DFT results

crystal, symmetry, system, functional, remark, result
orthorhombic W₂C, -, "C-site Si (SiC), 1 in every 8 substituted", DFT-PBEsol, -, mean density of states in a window of roughly ±0.4 eV centred on EF 0.500 states/eV per atom
orthorhombic Al3 Cu1 Pt4, Fmmm, -, EAM (force field), doubtful: it relaxed to a cell whose proportions differ from the given one's by over 8%, lowest zone-center optical phonon frequency (negative if imaginary) 67.75 cm^-1
monoclinic Al2 Se5, C2/m, "2D slab, 1 monolayer", DFT-r2SCAN, doubtful: it includes the strain energy of another functional's geometry, E_f -0.67 eV atom⁻¹
TiPdNiSn, F-43m, -, PET-OMat-S (machine-learned potential), without LO-TO splitting, highest optical phonon frequency at Γ 186 cm^-1
tetragonal Au4 Cu4 Ge1, I4/mmm, -, TM, -, mean density of states in a window of roughly ±0.4 eV centred on EF 0.311 states/eV per atom
orthorhombic B3 Rh1 W3, Cmcm, "neutral vacancy on the B sublattice (VB) (next to 1 B), cell size N_atoms = 42", DFT-HSE06, -, mean density of states in a window of roughly ±0.4 eV centred on EF 0.352 states/eV per atom
cubic Ba1 Bi3, Pm-3m, "Bi-site Sb (SbBi), 1 in every 24 substituted", DFT-PBEsol, doubtful, mean density of states in a window of roughly ±0.4 eV centred on EF 0.540 states/eV per atom
monoclinic Mg1 O4 Sn3, C2/m, -, HSE06+D3, -, volume per atom 17.3 A^3/atom
rhombohedral Ba1 Mg1 Pd1 Zn1, R3m, "Mg-site In (InMg), 1 in every 8 substituted", r2SCAN+D3(BJ), -, energy of substitution -0.36 eV
YSc3In2N6, P2/m, "neutral Sc-on-In antisite, 24-atom cell", DD-r2SCANH, -, calculated maximum gap around the Fermi energy 1.765 eV; calculated gap between the highest occupied and lowest unoccupied levels 1.765 eV
B20 PtAl, -, "Pt-site Ir (IrPt), 1 in every 16 substituted", DFT-HSE06, -, mean density of states in a window of roughly ±0.4 eV centred on EF 0.241 states/eV per atom
tetragonal Al5 Co2 Ni1, I4mm, "(100) face, thickness t = 7.9 Å", r2SCAN+rVV10, -, specific surface energy 1.78 J m⁻²
Ni3Au2CuSn6, P-31m, "neutral Au interstitial, 36-atom cell", DFT-HSE06, -, mean density of states in a window of roughly ±0.4 eV centred on EF 0.321 states/eV per atom
triclinic Cs2 O2 Pb1, P-1, -, DFT (LDA), -, calculated minimum direct band gap 1.727 eV
monoclinic Ag1 As2 Cs1 Si1, C2/m, "neutral vacancy on the Ag sublattice (VAg), cell size N_atoms = 30", DFT-HSE06, -, calculated maximum gap around the Fermi energy 0.857 eV; calculated gap between the highest occupied and lowest unoccupied levels 0.050 eV; largest on-site spin moment 0.168 Bohr magnetons
tetragonal Co1 V8, I4/mmm, "neutral vacancy on the vanadium sublattice (v_V) (next to 1 Co and 13 V), 27-atom supercell, Co-rich conditions", DFT-PBEsol, -, E_form 2.63 eV
tetragonal S1 Se4 Sr5, I4/mmm, "(100) face, thickness t = 6.5 Å", DFT-r2SCAN, -, specific surface energy 0.89 J m⁻²
orthorhombic Cu2 Se1 Si1 Te2, Cmc2₁, -, M06-SX, -, calculated Eg 1.23 eV
tetragonal Pt5 Ru1, P4/mmm, "(110) face, thickness t = 5.8 Å", HSEsol, -, calculated Eg 0.00 eV
monoclinic Mn1 Ni1 S3 Se1, Cm, -, PBEsol+DMFT, -, maximum long-time d-shell magnetic moment in the paramagnetic phase 2.677 Bohr magnetons; instantaneous d-shell moment (maximum over sites) 3.014 Bohr magnetons
Nb2TiSe6, C2/m, "sheet, 1 layer", r2SCAN+rVV10, -, energy of cleavage 0.39 J m⁻²
Nb8V2Mo, C2/m, -, MACE-MPA-0 (machine-learned potential), -, lowest zone-center optical phonon frequency (negative if imaginary) 97.58 cm^-1
BaV2F6, P-31m, "neutral F vacancy, 27-atom cell", DFT-PBEsol, not the ground state; doubtful, calculated maximum gap around the Fermi energy 0.259 eV
V3P, I-4, -, PET-OMat-S (machine-learned potential), -, lowest zone-center optical phonon frequency (negative if imaginary) 88.64 cm^-1